DFT results

Q: What does GGA-PBEsol give for CuAuSi(110) surface [F-43m, no. 216] (slab thickness = 6.1 Å)?
A: The E_vac − EF is 4.7 eV.

Task: estimate the HSE result for a neutral titanium monovacancy (V_Ti) in TiLu2O5 [C2/c, no. 15] (supercell size: 32 atoms, reference: pure elements) (remark: doubtful: it includes the strain energy of another functional's geometry).
Answer: E_form 16.8 eV

Q: What does SevenNet-0 (machine-learned potential) give for O substituting for N (site 2 of 2) in Sc5ZrN6 [C2/m] (1 in 18)?
A: The substitutional energy is -2.4 eV.

Q: What does TM give for AlNiRhMn [F-43m, no. 216]?
A: The calculated band gap is 0.0 eV.